Task: estimate the PET-OMat-S (machine-learned potential) result for SnSi₄C₅ (Cm, #8).
Answer: lowest optical phonon at the zone centre (negative if imaginary) 156.1 cm⁻¹

Task: estimate the r2SCAN result for TiTa₅Al₂ (P4̄m2, #115) (lattice parameters set to TiMo₅Al₂ values).
Answer: mean distance to the nearest neighbour 2.547 Å and mean distance from the Ta site to its 14 nearest neighbours 2.881 Å

Q: What does rVV10 give for CTe2 (Pbcn)?
A: The volume is 33.9 Å³/atom.

Task: estimate the r2SCAN+D4 result for Ag2Zn2AlGaSe6 (P1).
Answer: computed smallest direct gap 0.890 eV

Task: estimate the r2SCAN result for V₃Se₄ (P1̄, #2) (+1.5% axial strain in the [001] direction) (remark: doubtful: it relaxed to a cell whose proportions differ from the given one's by over 8%).
Answer: largest spin moment on one atom 2.369 μB, energy relative to the unstrained cell 1.298 meV/atom and uniaxial stress, positive in tension 1.492 GPa

Task: estimate the r2SCAN result for Nb₂CSe₂ (R3̄m, #166) (input structure in space group R3̄m) (remark: doubtful: it includes the strain energy of another functional's geometry).
Answer: formation energy -0.93 eV/atom

Q: What does r2SCAN give for MgLa₂CoO₆ (R3̄, #148) (+1.6% axial strain in the [0001] direction)?
A: The magnetic moment is 0.10 μB/atom.

Q: What does MS2 give for LiLuNiPb (F-43m) (+1.5% biaxial strain in the (001) plane)?
A: The volume is 17.1 Å³/atom.